According to r²SCAN, Ir-193 Moessbauer spectrometry of La2Ir2Si2B [C2/m] has an electric quadrupole splitting at the iridium nucleus of -1.11 mm/s, an electric field gradient V_zz at Ir of -6.28 ×10²¹ V/m² and an iridium electric field gradient (EFG) asymmetry parameter of 0.97.